DFT results

Sr2ZnN2 (space group I4/mmm, No. 139) / GGA-PBEsol (remark: doubtful) / harmonic average of the effective mass of holes over crystal directions 0.740 m0
hexagonal BN, -1.2% equibiaxial strain in (0001) / DFT-LDA (remark: doubtful) / harmonic average of the effective mass of holes over crystal directions 0.885 m0
InAl2P2As (space group P3m1, No. 156) / DFT-LDA / harmonic average of the effective mass of holes over crystal directions 0.218 m0
Zn2CdS3 (space group Cmc21) / DFT-LDA / harmonic average of the effective mass of holes over crystal directions 0.369 m0
InB2P3 (space group R3, No. 146) / PBE+D3 / harmonic average of the effective mass of holes over crystal directions 0.348 m0
YSc3InN5 (space group Cm) / mBJ / harmonic average of the effective mass of holes over crystal directions 0.721 m0
BaPbSn2O6 (space group Amm2, No. 38), -0.5% equibiaxial strain in (001) / GGA-PBEsol (remark: doubtful) / harmonic average of the effective mass of holes over crystal directions 1.397 m0
PCl3 (space group P63, No. 173) / DFT-LDA (remark: doubtful) / harmonic average of the effective mass of holes over crystal directions 2.596 m0
ordered Ga1.5Al0.5O3 (space group Cm, No. 8), +1.5% strain applied along the [001] axis / GGA-PBE / harmonic average of the effective mass of holes over crystal directions 3.881 m0
Pb2ZrTiO6 (space group P4/mmm, No. 123) / GGA-PBEsol / harmonic average of the effective mass of holes over crystal directions 0.431 m0
CsAuF2 (space group R-3m), on the lattice of CsAgF2 / GGA-PBE (remark: doubtful) / harmonic average of the effective mass of holes over crystal directions 2.518 m0
anatase-type SnO2 (space group I41/amd, No. 141), -1.2% equibiaxial strain in (001) / GGA-PBEsol (remark: doubtful) / harmonic average of the effective mass of holes over crystal directions 4.720 m0
Li2ZrWO6 (space group R3), -0.5% biaxial strain in the (0001) plane / GGA-PBEsol / harmonic average of the effective mass of holes over crystal directions 2.213 m0 / strain-induced change in total energy 0.481 meV/atom / mean in-plane stress (negative in compression) -1.051 GPa
AgCuO (space group Cmcm, No. 63), -3% equibiaxial strain in (100) / PBE+D3(BJ) / harmonic average of the effective mass of holes over crystal directions 0.962 m0
Cu4In3AlO8 (space group C2/m), +1.5% biaxial strain in the (001) plane, other dimensions held / vdW-DF-cx (remark: doubtful) / harmonic average of the effective mass of holes over crystal directions 4.044 m0
Li2Cu2NCl (space group Immm, No. 71) / GGA-PBE / harmonic average of the effective mass of holes over crystal directions 1.477 m0
TiSiO4 (space group P2/c, No. 13), at 16 gigapascals / MS2 (remark: doubtful) / harmonic average of the effective mass of holes over crystal directions 1.548 m0
fluorite-type BaCl2, +0.5% strain applied along the [001] axis / GGA-PBEsol (remark: doubtful) / harmonic average of the effective mass of holes over crystal directions 1.123 m0
KCl (space group Fm-3m), at 3 GPa / GLLB-SC / harmonic average of the effective mass of holes over crystal directions 1.788 m0
ordered PbSe0.75Te0.25 (space group P4mm, No. 99) / DFT-LDA (remark: doubtful: the gap is so narrow that the bands may be inverted) / harmonic average of the effective mass of holes over crystal directions 0.380 m0
GeSi5C6 (space group P3m1), -3% uniaxial strain along [11-20] / GLLB-SC / harmonic average of the effective mass of holes over crystal directions 0.549 m0
demicheleite-(Cl) (BiSCl), at 3 gigapascals / PBE+D3 / harmonic average of the effective mass of holes over crystal directions 0.567 m0
In2SeS (space group P-6m2), -1.5% uniaxial strain along [11-20] / PBE+D3(BJ) (remark: doubtful: the differences between the cells may be largely numerical noise or rounding) / harmonic average of the effective mass of holes over crystal directions 0.199 m0
LuAl3O6 (space group R3, No. 146), -0.8% strain applied along the [1-100] axis / r2SCAN meta-GGA (remark: doubtful) / harmonic average of the effective mass of holes over crystal directions 2.454 m0